{"compound": "α-aluminum oxide", "space_group": "R-3c", "system": "Al-site Sc (Sc_Al), charge +1, spin 1/2, about C1 symmetry, nucleus: O with 3 Al at 1.85 to 1.95 Å and 1 Sc at 2.04 Å, 2.49 Å from the atom with the most spin", "method": "HSE06", "principal ¹⁷O hyperfine value (smallest in size) [MHz]": 1.76, "principal ¹⁷O hyperfine value (middle in size) [MHz]": 1.79, "principal ¹⁷O hyperfine value (largest in size) [MHz]": -26.0, "core-polarization part of the isotropic ¹⁷O hyperfine coupling [MHz]": 7.45}